{"formula": "zinc-blende Si0.5Sn0.5", "xc": "GFN1-xTB (tight binding)", "volume [Å³ per atom]": 27.5}
{"formula": "Ag1 Au1 Pd6", "sg": "P4/mmm", "case": "keeping the Pd6AuCu lattice", "xc": "DFT-r2SCAN", "remark": "doubtful", "density of states within about 0.2 eV of the Fermi level [states/eV per atom]": 0.936}